Calculated properties

## low-density amorphous InGaZnO4 (5.24 g/cm³), O atom (of a hydroxyl; neighbours Zn at 2.11 Å (which has 4 O), In at 2.28 Å (6 O), In at 2.37 Å (6 O); H at 0.975 Å; 0.97 Å from the defect) at interstitial H (charge +1; as a hydroxyl; nearest metals Zn at 2.5 Å, Zn at 2.5 Å, In at 2.8 Å, In at 2.8 Å and Ga at 2.9 Å)
LAK with a full core hole on r2SCAN geometries results
remark: such values missed their lab check; a learned potential made the glass; includes a lasting rearrangement of the glass
shift of the onset of the O K-edge absorption (relative to the same atom without the defect): 1.85 eV
shift of the centroid of the O K-edge absorption (relative to the same atom without the defect): 0.89 eV